LAK with a full core hole on r²SCAN geometries predicts that an O atom (neighbours Ga at 1.92 Å (which has 4 O), Ga at 1.95 Å (4 O), Ga at 1.98 Å (4 O), Zn at 2.22 Å (4 O)) in amorphous oxide of Ga and Zn in the atomic ratio 1:1 (non-defective cell, melt-quench realization 5, spectrum broadened by 1 eV, photon energies calibrated using the experimental ZnO peak) (remark: such values missed their lab check; a learned potential made the glass) has an oxygen K-edge XAS onset (0.25 Mb cross-section threshold) of 533.32 eV, a centre of gravity of the oxygen K-edge X-ray absorption spectrum over 528–548 eV of 538.38 eV and an O K-edge absorption peak energy (single peak) of 534.9 eV.